DFT results

[RPBE//rev-vdW-DF2] atomic N adsorbed on Ru(0001) precovered with 2.9 CH2CHCH2 per nm², 1.02 nm² cell (remark: the same calculation in rev-vdW-DF2 missed its lab check on clean surfaces): formation energy with NH3(g) and H2(g) as reference states = 0.22 eV, shift in adsorption energy vs. the clean surface (positive if weaker) = 0.17 eV
[optB88-vdW//rev-vdW-DF2] BH2 on B/Mo(321) at an B precoverage of 16.2 atoms/nm², 1.11 nm² cell (remark: the same calculation in rev-vdW-DF2 missed its lab check on clean surfaces; the search may have missed a lower arrangement of the layer): formation energy with BH3(g) and H2(g) as reference states = -1.95 eV, shift in adsorption energy vs. the clean surface (positive if weaker) = 0.58 eV
[DFT-r2SCAN] iridium monosilicide in Pnma, neutral iridium-site vacancy (remark: not checked against measurements): defect formation energy with the Ir chemical potential set to bulk Ir = 1.83 eV
[DFT-HSE06] C on Si's site near the interface of nitrided SiO2 on the polar faces of 4H-SiC, 1.1 Å into the 4H-SiC from interface 2, the C face, (000-1), of 4H-SiC against nitrided SiO2, at a site bonded to 2 C + 2 N, Fermi level at the VBM of 4H-SiC, against graphite and Si (remark: one site in one model; its depth differs with its charge; not checked against measurements): formation energy, charge state -4 = 17.31 eV
[optB88-vdW//rev-vdW-DF2] CH3NHCH2 on Co/Si-terminated CoSi2(110) (remark: the same calculation in rev-vdW-DF2 missed its lab check): formation energy referenced to gas-phase CH4, NH3 and H2 = 0.76 eV
[RPBE//rev-vdW-DF2] adsorbed CH3N(CH2)CH2CH(CH3)O on θ-CuAl2(101) with mixed Al/Cu termination (remark: the same calculation in rev-vdW-DF2 missed its lab check; the surface itself rearranges): ΔE_form (ref. CH4(g), NH3(g), H2O(g), H2(g)) = 5.60 eV
[rev-vdW-DF2] CH3CH2CH2CH adsorbed on the (110) facet of tetragonal-phase MoSi2 terminated by molybdenum and silicon (remark: this method missed its lab check): formation energy with CH4(g) and H2(g) as reference states = 2.10 eV
[RPBE on r2SCAN geometries] Mo3Al in Pm-3n, neutral molybdenum-site vacancy, rich limits set by the pure elements or spontaneous vacancies, ignoring other compounds (remark: not checked against measurements): formation energy under Mo-rich conditions = 3.05 eV, formation energy under Al-rich conditions = 2.74 eV
[r2SCAN+rVV10//rev-vdW-DF2] Rh(100) with adsorbed CHCCHC (remark: the same calculation in rev-vdW-DF2 missed its lab check): formation energy with CH4(g) and H2(g) as reference states = 4.13 eV
[rev-vdW-DF2] Ir(100) with adsorbed CHCHCC(O)CH2CH2CC (remark: this method missed its lab check): formation energy referenced to gas-phase CH4, H2O and H2 = 6.41 eV
[HSE06 (relaxed in HSE06)] interstitial Cl in amorphous In-Zn oxide (In:Zn = 1:5), mean over sites, Fermi level at the conduction band minimum, against ½Cl2 (remark: a learned potential made the glass; not checked against measurements): formation energy of the defect in the -1 charge state = -0.66 eV
[RPBE//rev-vdW-DF2] Pt(111) with adsorbed SiH (remark: the same calculation in rev-vdW-DF2 missed its lab check): formation energy with SiH4(g) and H2(g) as reference states = -1.81 eV
[DFT-r2SCAN] Si vacancy defect near the (111) Si/SiO2 interface, 4.0 Å into the Si from interface 1, at a site bonded to 4 Si, Fermi level at the VBM of Si, against Si (remark: one site in one model; a nearby site is lower; a lower state of another sort isn't counted; not checked against measurements): formation energy, charge state +2 = 4.84 eV, formation energy, charge state +1 = 4.18 eV, formation energy, charge state -1 = 4.45 eV, formation energy, charge state -2 = 5.37 eV
[RPBE//rev-vdW-DF2] Al(N(CH3)2)(MeCp) adsorbed on Al-terminated D023-ZrAl3(110) (remark: the same calculation in rev-vdW-DF2 missed its lab check): energy of formation from Al(s), CH4(g), NH3(g) and H2(g) = 8.38 eV
[rev-vdW-DF2] atomic H adsorbed on Al-terminated γ-TiAl(110) precovered with 7.3 I per nm², 1.37 nm² cell (remark: this method missed its lab check on clean surfaces; the surface itself rearranges; the layer rearranges into a lower form than its reference; an adsorbed state may be short-lived; the search may have missed a lower arrangement of the layer; may include a further rebuilding of the surface): reaction energy of formation from gaseous H2 = -0.98 eV, shift in adsorption energy vs. the clean surface (positive if weaker) = -0.42 eV
[rev-vdW-DF2] CH3CH(CH2)NC(CH3)NCH(CH3)CH3 adsorbed on Co/Si-terminated CoSi(100) precovered with 15.4 Si per nm², 1.56 nm² cell (remark: this method missed its lab check on clean surfaces; the surface itself rearranges; the layer rearranges into a lower form than its reference; an adsorbed state may be short-lived; the layer is metastable): formation energy referenced to gas-phase CH4, NH3 and H2 = 5.24 eV, shift in adsorption energy vs. the clean surface (positive if weaker) = 0.31 eV
[RPBE//rev-vdW-DF2] Ni(CH2CHCH2)(CH2CCH2) on SiCl-precovered (8.6 nm⁻²) Ni-terminated δ-Ni2Si(100), b<a<c, 1.05 nm² cell (remark: the same calculation in rev-vdW-DF2 missed its lab check on clean surfaces; the surface itself rearranges; the layer rearranges into a lower form than its reference; an adsorbed state may be short-lived): formation energy w.r.t. Ni(s) + CH4(g) + H2(g) = 9.98 eV
[RPBE//rev-vdW-DF2] CH3CHCH3 on Si/Ti-terminated Ti5Si3(0001) (remark: the same calculation in rev-vdW-DF2 missed its lab check; the program warned about an electronic state): formation energy with CH4(g) and H2(g) as reference states = 1.82 eV
[DFT-r2SCAN] interstitial H near SiO2 on Si-strained Si0.75Ge0.25(110), 1.3 Å into the amorphous SiO2 from interface 1, bonded to 1 O at charge +1, bonded to 1 Si at charge -1, Fermi level at the VBM of Si0.75Ge0.25, against H2 molecules (remark: one site in one model; not checked against measurements): formation energy, charge state +1 = 0.96 eV
[RPBE//rev-vdW-DF2] atomic N on mixed-terminated (Al/Co) CoAl(110) precovered with 14.3 Al/nm², 0.91 nm² cell (remark: the same calculation in rev-vdW-DF2 missed its lab check on clean surfaces; the surface itself rearranges): formation energy with NH3(g) and H2(g) as reference states = -0.40 eV, shift in adsorption energy vs. the clean surface (positive if weaker) = -1.02 eV
[DFT-HSE06] interstitial H near the interface of Al2O3 on cation-terminated In0.5Ga0.5As(001), 0.1 Å into the amorphous Al2O3 from interface 1, the upper cation-terminated (001) face of In0.5Ga0.5As against Al2O3, bonded to 1 O at charge +1, bonded to 1 O at charge -1, Fermi level at the VBM of In0.5Ga0.5As, against H2 molecules (remark: one site in one model; its depth differs with its charge; not checked against measurements): formation energy, charge state +1 = -0.79 eV
[rev-vdW-DF2] SiH3 on the Si-terminated (111) surface of NiSi2 precovered with 13.0 Ni/nm², 1.15 nm² cell (remark: this method missed its lab check on clean surfaces): formation energy with SiH4(g) and H2(g) as reference states = -1.86 eV, shift in adsorption energy vs. the clean surface (positive if weaker) = -1.21 eV
[DFT-r2SCAN] N_O defect near the interface between amorphous Al2O3 and the amorphous InGa3Zn2O8 beneath it, 0.7 Å into the amorphous Al2O3 from interface 1, at a site bonded to 3 Al, Fermi level at the VBM of amorphous InGa3Zn2O8, against N2 molecules and O2 molecules (remark: one site in one model; includes a wider rearrangement of the stack; not converged with the cell's size; not checked against measurements): formation energy, charge state +1 = 4.24 eV
[HISS] interstitial O in amorphous Ga-Zn oxide (Ga:Zn = 1:5), at a site where it rests at charge 0 as a peroxide ion, with O bonded to Zn at 2.02 Å, Zn at 2.03 Å, Zn at 2.10 Å, and O bonded to Zn at 1.96 Å, Zn at 2.16 Å, Fermi level at the conduction band minimum, against ½O2 (remark: a learned potential made the glass; not checked against measurements, and a related check on crystals missed; one site in one model): formation energy of the defect in the 0 charge state = 0.65 eV
[DFT-r2SCAN] interstitial hydrogen near the interfaces of SiO2 with the two polar faces of Al0.25Ga0.75N, 2.4 Å into the amorphous SiO2 from interface 2, the N face, (000-1), of Al0.25Ga0.75N against SiO2, bonded to 1 O at charge +1, bonded to 1 Ga at charge -1, Fermi level at the VBM of Al0.25Ga0.75N, against H2 molecules (remark: one site in one model; not checked against measurements): formation energy, charge state +1 = -2.18 eV
[optB88-vdW//rev-vdW-DF2] Al(C2H5)(EtCp) adsorbed on Al/Ru-terminated RuAl(110) (remark: the same calculation in rev-vdW-DF2 missed its lab check; an adsorbate's ring lies on the surface, and has nearly left its metal; some starts fell apart, so it may be short-lived): formation energy w.r.t. Al(s) + CH4(g) + H2(g) = 5.39 eV
[HISS] vacant N site close to the coherent, pseudomorphic Al0.5Ga0.5N/GaN(0001) interface, 3.6 Å into the GaN from interface 2, the N face, (000-1), of GaN against Al0.5Ga0.5N, at a site bonded to 4 Ga, Fermi level at the VBM of GaN, against N2 molecules (remark: one site in one model; not checked against measurements): formation energy, charge state +3 = -0.69 eV, formation energy, charge state +2 = 0.25 eV, formation energy, charge state +1 = 1.11 eV, formation energy, charge state 0 = 4.71 eV, formation energy, charge state -1 = 8.37 eV
[DFT-HSE06] interstitial N near the interface of SiO2 on Si3N4, 3.1 Å into the amorphous Si3N4 from interface 1, bonded to 1 N + 2 Si at charge +1, bonded to 3 Si at charge -3, Fermi level at the VBM of amorphous Si3N4, against N2 molecules (remark: one site in one model; not checked against measurements): formation energy, charge state +1 = 0.71 eV, formation energy, charge state 0 = 1.58 eV, formation energy, charge state -1 = 3.15 eV, formation energy, charge state -2 = 6.52 eV, formation energy, charge state -3 = 9.62 eV
[DD-PBE0] H interstitial in amorphous In-W-O (In:W = 5:1), mean over sites, Fermi level at the conduction band minimum, against ½H2 (remark: a learned potential made the glass; not checked against measurements; single trapped electrons weren't searched, and may be lower in hybrids): formation energy of the defect in the +1 charge state = -0.24 eV, formation energy of the defect in the -1 charge state = -0.21 eV, defect formation energy for q = -1, with only the hydride counted at q = -1 = 0.57 eV
[DFT-r2SCAN] interstitial H near the interface of orthorhombic HfO2(100) on amorphous SiO2, 6.1 Å into the orthorhombic HfO2 from interface 2, bonded to 1 O at charge +1, bonded to 2 Hf at charge -1, Fermi level at the VBM of orthorhombic HfO2, against H2 molecules (remark: one site in one model; not checked against measurements): formation energy, charge state -1 = 4.37 eV
[r2SCAN+rVV10//rev-vdW-DF2] CHCHCHCHCH adsorbed on Al-terminated Ni2Al3(10-11) (remark: the same calculation in rev-vdW-DF2 missed its lab check): formation energy with CH4(g) and H2(g) as reference states = 5.10 eV
[HISS] an O vacancy near the interface of HfO2 on GaN(0001), 2.1 Å into the amorphous HfO2 from interface 2, the N face, (000-1), of GaN against HfO2, at a site bonded to 3 Hf, Fermi level at the VBM of GaN, against O2 molecules (remark: one site in one model; not checked against measurements): formation energy, charge state +1 = 3.64 eV, formation energy, charge state 0 = 6.87 eV